DFT results

Compound	Case	Method	σ_nn(ε = 0%) [GPa]	σ_nn(ε = 3%) [GPa]	σ_nn(ε = 6%) [GPa]	σ_nn(ε = 9%) [GPa]	σ_nn(ε = 12%) [GPa]	σ_nn(ε = 15%) [GPa]
a perfect crystal of fcc Cu	pulled normal to (513) at 0 K with the lateral lattice held and no shear, in its smallest cell, which allows no slip, tension positive	RPBE	0.0	4.6	8.4	11.3	13.3	14.6